nickel bismuth bromide (NiBi6Br) (Cm); r2SCAN+rVV10; max. plasma freq.: 3.54 eV; plasma frequency ratio (largest/intermediate): 3.5
actinium zirconium bismuth antimonide (Ac3ZrBi2Sb3) (P63/mcm); r2SCAN+rVV10; max. plasma freq.: 4.80 eV; plasma frequency ratio (largest/intermediate): 3.1
Cs2Tc3Ge3 (P-6m2); r2SCAN+rVV10; max. plasma freq.: 3.31 eV; plasma frequency ratio (largest/intermediate): 6.4
hafnium mercury nitride (Hf3HgN) (Cmcm); r2SCAN+rVV10; max. plasma freq.: 5.05 eV; plasma frequency ratio (largest/intermediate): 1.7
lutetium cobalt boride (LuCo3B2) (P6/mmm); r2SCAN+rVV10; max. plasma freq.: 4.76 eV; plasma frequency ratio (largest/intermediate): 1.8
Zr-Co-Sn compound ZrCoSn (P-62m); r2SCAN+rVV10; max. plasma freq.: 2.85 eV; plasma frequency ratio (largest/intermediate): 3.3
NaW3O9 (Cmmm); r2SCAN+rVV10; max. plasma freq.: 4.07 eV; plasma frequency ratio (largest/intermediate): 1.0
lutetium rhodium boride (LuRh3B2) (P6/mmm); r2SCAN+rVV10; max. plasma freq.: 7.50 eV; plasma frequency ratio (largest/intermediate): 2.6
lutetium osmium carbide (LuOsC) (P4/mmm); r2SCAN+rVV10; max. plasma freq.: 9.48 eV; plasma frequency ratio (largest/intermediate): 2.3
Y3CI4 (P21/m); r2SCAN+rVV10; max. plasma freq.: 2.76 eV; plasma frequency ratio (largest/intermediate): 5.3
hexagonal ZrRuAs; r2SCAN+rVV10; max. plasma freq.: 4.08 eV; plasma frequency ratio (largest/intermediate): 2.3
Zr-Ru-Sn compound Zr5RuSn2 (I4/mcm); r2SCAN+rVV10; max. plasma freq.: 3.13 eV; plasma frequency ratio (largest/intermediate): 1.6